{"formula": "dissociative ionization of gas-phase GeF₂Br by electron impact to give GeFBr⁺ + F + 2e⁻", "xc": "B2GP-PLYP-D3(BJ)//ωB97X-D3(BJ)", "remark": "not checked against measurements", "thermodynamic threshold energy at 0 K [eV]": 13.43}
{"formula": "CoCl₂ + Cl⁻ channel of DEA to gaseous CoCl₃", "xc": "PBE0-D3(BJ)//ωB97X-D3(BJ)", "remark": "not checked against measurements", "thermodynamic threshold energy at 0 K [eV]": -1.58}
{"formula": "gas-phase EI fragmentation pathway InCl₂(NC₄H₈) + e⁻ → [InCl₂]⁺ + NC₄H₈ + 2e⁻", "case": "ligand: pyrrolidino", "xc": "B2GP-PLYP-D3(BJ)//ωB97X-D3(BJ)", "remark": "not checked against measurements", "thermodynamic threshold energy at 0 K [eV]": 10.51}
{"formula": "gas-phase dissociative electron attachment e⁻ + i-C3F7OCH3 → CH3OCFCF3 + CF3⁻", "case": "parent molecule: heptafluoroisopropyl methyl ether", "xc": "r2SCAN-D4//ωB97X-D3(BJ)", "remark": "not checked against measurements", "thermodynamic threshold energy at 0 K [eV]": 1.92}
{"formula": "the gas-phase dissociative electron attachment e⁻ + MgH(OiPr) → MgH + OiPr⁻", "xc": "CCSD(T)//ωB97X-D3(BJ)", "remark": "not checked against measurements", "thermodynamic threshold energy at 0 K [eV]": 2.53}
{"formula": "process e⁻ + MoCl₄(OH) → MoCl₄ + OH⁻ (dissociative attachment, gas phase)", "xc": "B2GP-PLYP-D3(BJ)//ωB97X-D3(BJ)", "remark": "not checked against measurements", "thermodynamic threshold energy at 0 K [eV]": 0.88}
{"formula": "gas-phase electron-impact dissociative ionization ZrOI₂ + e⁻ → I⁺ + ZrOI + 2e⁻", "xc": "ωB97M-V//ωB97X-D3(BJ)", "remark": "not checked against measurements; includes a large, rough spin-orbit shift", "thermodynamic threshold energy at 0 K [eV]": 13.91}
{"formula": "the gas-phase dissociative electron attachment e⁻ + MoCl3Br → MoCl3 + Br⁻", "xc": "r2SCAN-D4//ωB97X-D3(BJ)", "remark": "not checked against measurements", "thermodynamic threshold energy at 0 K [eV]": -0.24}
{"formula": "electron-impact ion-pair formation from gas-phase SiHBrI giving SiHI⁺ and Br⁻", "xc": "CCSD(T)//ωB97X-D3(BJ)", "remark": "not checked against measurements", "thermodynamic threshold energy at 0 K [eV]": 8.07}
{"formula": "the gas-phase ion-pair formation e⁻ + CH2FCH=CH2 → allyl⁺ + F⁻ + e⁻", "case": "parent molecule: 3-fluoropropene, allyl: allyl radical", "xc": "PBE0-D3(BJ)//ωB97X-D3(BJ)", "remark": "not checked against measurements", "thermodynamic threshold energy at 0 K [eV]": 8.97}
{"formula": "the gas-phase dissociative ionization e⁻ + Mo(O)Et → MoO⁺ + C2H5 + 2 e⁻", "xc": "r2SCAN-D4//ωB97X-D3(BJ)", "remark": "not checked against measurements; a ground state's spin is unsure", "thermodynamic threshold energy at 0 K [eV]": 10.24}
{"formula": "gas-phase dissociative attachment (e + Sc(OH)₂ → OH + Sc(OH)⁻)", "xc": "PBE0-D3(BJ)//ωB97X-D3(BJ)", "remark": "not checked against measurements", "thermodynamic threshold energy at 0 K [eV]": 4.56}
{"formula": "gas-phase dissociative attachment (e + Se(CF₃)₂ → CF₃ + Se(CF₃)⁻)", "xc": "PBE0-D3(BJ)//ωB97X-D3(BJ)", "remark": "not checked against measurements", "thermodynamic threshold energy at 0 K [eV]": -0.26}
{"formula": "the gas-phase dissociative electron attachment e⁻ + AlCl2(NMe2) → AlCl2 + NMe2⁻", "xc": "ωB97M-V//ωB97X-D3(BJ)", "remark": "not checked against measurements", "thermodynamic threshold energy at 0 K [eV]": 3.58}
{"formula": "the gas-phase dissociative ionization e⁻ + SiH(OH)2 → SiH(OH) + OH⁺ + 2 e⁻", "xc": "PBE0-D3(BJ)//ωB97X-D3(BJ)", "remark": "not checked against measurements", "thermodynamic threshold energy at 0 K [eV]": 16.95}
{"formula": "the gas-phase dissociative ionization e⁻ + TeO2(OH)2 → TeO(OH)2⁺ + O + 2 e⁻", "xc": "ωB97M-V//ωB97X-D3(BJ)", "remark": "not checked against measurements; unsure, as CCSD(T) disagrees", "thermodynamic threshold energy at 0 K [eV]": 11.99}